Computed values

(NH4)2Mn(H2P2O7)2·2H2O in P-1; r2SCAN+U+rVV10; valence-band effective DOS at room temperature: 9.9e+20 per cm³; splitting between the top valence band and the next same-spin band: 0.19 eV; splitting between the highest spin-up and highest spin-down valence states: 1.91 eV
ZrPt4Al3 in R-3m; r2SCAN; interband part of Im ε(ω) at a photon energy of 0.5 eV: 51; interband part of Im ε(ω) at a photon energy of 0.75 eV: 43; interband part of Im ε(ω) at a photon energy of 1 eV: 44; interband part of Im ε(ω) at a photon energy of 1.25 eV: 41; interband part of Im ε(ω) at a photon energy of 1.5 eV: 30; interband part of Im ε(ω) at a photon energy of 2 eV: 17
CdH2SCl2 in Cmc21; r2SCAN+rVV10; electron effective mass me* along the c direction: 0.40 mₑ; effective mass of electrons along the crystallographic b axis: 0.42 mₑ; a-axis electron effective mass: 0.55 mₑ
Ca5Rh3 in P63/mcm; r2SCAN; V/N: 23.9 Å³ per atom
Sr3CaMg2 in P4/mmm; r2SCAN; unscreened intraband plasma energy: 3.66 eV; lowest principal unscreened plasma frequency: 3.34 eV; first (lowest) plasmon energy: 8.16 eV; Q_LSP (−ε′/ε″) at 633 nm: 0.89; total solar absorptance of an opaque surface: 32 %; visible transmittance T_vis at a film thickness of 10 nm: 51 %
VNi3Al2 in P4/mmm; r2SCAN; electronic DOS at the Fermi energy: 0.51 per eV per atom
Ca4Cu3Ge in Pmm2; r2SCAN; elastic tensor component C11: 94.8 GPa; elastic tensor component C12: 17.4 GPa; elastic tensor component C13: 28.6 GPa; elastic tensor component C22: 68.6 GPa; elastic tensor component C23: 32.2 GPa; elastic tensor component C33: 62.4 GPa
C28H28O2P2 in P-1; HSE06; computed electronic band gap: 5.06 eV